Calculations on the reaction O-H* + Ge2H6 → O-GeH3* + GeH4 on OH-terminated amorphous HfO2 (6.7 OH nm⁻²) (cell footprint 1.19 nm²) with rev-vdW-DF2//r2SCAN+rVV10 (remark: r2SCAN+rVV10 missed its lab check on barriers; a higher saddle may lie on the way; an approximate top, which may be no true saddle; one patch of a glass that a learned potential made) yield an activation energy Ea referenced to the adsorbed state of 0.99 eV and a TS energy relative to separated reactants of 0.49 eV.